Crystal & Symmetry & System & Functional & Remark & Formation energy [eV] \\
\hline
Rh4ScLa2P3 & #115 & neutral vacant La site (VLa), 30-atom supercell, elemental reference states & HSE06 & doubtful: it includes the strain energy of another functional's geometry & 4.26 \\
Ge2Si5C & #156 & neutral Ge antisite on the Si site (GeSi) (site 2 of 5), 32-atom supercell, elemental reference states & WC & doubtful: it includes the strain energy of another functional's geometry & 0.10 \\
TaNbW2S8 & P3m1 & neutral Li interstitial, 36-atom cell, from the pure elements & rev-vdW-DF2 & doubtful: it includes the strain energy of another functional's geometry & -1.01 \\
CuAsO2 & - & neutral vacant O site (VO) in a sheet, 32-atom supercell, elemental reference states & TM & doubtful: it includes the strain energy of another functional's geometry & 3.38 \\
Ni3CoGe4 & #6 & neutral vacant Co site (VCo), 32-atom supercell, elemental reference states & r2SCAN & - & 0.90 \\
ordered ZnS0.75Se0.25 & #8 & neutral vacant S site (VS) (site 1 of 6), 32-atom supercell, elemental reference states & r2SCAN & - & 4.08 \\
Zn4Be2SSe5 & #156 & neutral Se antisite on the S site (SeS), 48-atom supercell, elemental reference states & HSE06 & - & 0.34 \\
Au3Zn13 & Amm2 & neutral Zn-on-Au antisite (next to 1 Au and 11 Zn), 32-atom cell, Au-rich & r2SCAN & doubtful & 0.78 \\
In8Sr & #139 & neutral vacant In site (VIn) (next to 11 In and 1 Sr), 27-site supercell, μ_In at the In-rich limit & HSE06 & doubtful: it includes the strain energy of another functional's geometry & 0.16 \\
Ba2YAuO6 & Fm-3m & neutral O vacancy, 40-atom cell, from the pure elements & mBEEF & doubtful: it includes the strain energy of another functional's geometry & 1.82 \\
Ni7Sc & #187 & neutral vacant Ni site (VNi) (site 2 of 3), 24-site supercell, μ_Sc at the Sc-rich limit & r2SCAN & doubtful: it includes the strain energy of another functional's geometry & 0.84 \\
Ga8TeSe5S2 & #6 & neutral vacant Ga site (VGa) (site 5 of 8), 32-atom supercell, elemental reference states & LDA & doubtful: it includes the strain energy of another functional's geometry & 2.49 \\
Sr2CaIn2As4 & P-1 & neutral O interstitial, 36-atom cell, from the pure elements & PBEsol & - & -2.14 \\
Sc3GaN & Pm-3m & neutral N-on-Ga antisite, 35-atom cell, from the pure elements & PBEsol & - & 1.86 \\
Cu5Au & #189 & neutral vacant Cu site (VCu) (next to 3 Au and 9 Cu), 36-site supercell, μ_Cu at the Cu-rich limit & N12 & doubtful: it includes the strain energy of another functional's geometry & 0.98 \\
Bi10Te3 & #166 & neutral Bi antisite on the Te site (BiTe) (6-fold site), 52-site supercell, μ_Bi at the Bi-rich limit & rVV10 & - & 0.36 \\